Simulation summary

r2SCAN+U run on Ba2CrO4 (P21/c) (remark: without LO-TO splitting) finished: highest-frequency Γ mode without LO–TO splitting = 772 cm-1
r2SCAN+U run on MgNiTi2O6 (No. 146) (remark: without LO-TO splitting) finished: highest-frequency Γ mode without LO–TO splitting = 710 cm-1
r2SCAN run on BaTaF7 (No. 11) (remark: without LO-TO splitting) finished: highest-frequency Γ mode without LO–TO splitting = 652 cm-1
r2SCAN+rVV10 run on In4GeS3 (No. 59) (remark: has imaginary modes; without LO-TO splitting) finished: highest-frequency Γ mode without LO–TO splitting = 265 cm-1